Calculated properties

formula & space group & case & theory & result \\
\hline
tetragonal CrRh (110) & P4/mmm, tetragonal & film 11.1 angstroms in thickness & v2-sregTM & magnetic moment 1.45 μB per atom \\
monoclinic Hg$_{2}$As$_{3}$Br (010) & C2/c, monoclinic & film 9.3 angstroms in thickness & DFT-r2SCAN & work function 5.41 eV \\
MnBiO4 & Cmmm & (010) surface, 6.7 Å film & DFT-r2SCAN & magnetic moment 0.44 μB per atom \\
monoclinic Zr$_{2}$Ni$_{4}$AlSb & C2/m, monoclinic & - & r²SCAN+rVV10 & volume 15.0 Å³ per atom \\